Simulation summary

tetradymite-type Sb2SeTe2 (+3.6% uniaxial strain along [0001], other dimensions held) was studied in PET-MAD-S 1.6+D3(BJ) (machine-learned potential), where its lowest optical phonon at the zone centre (negative if imaginary) equals 42.29 cm⁻¹.

Within PBEsol, NaTaSe3 in #161 is found to have a formation energy of -0.70 eV/atom.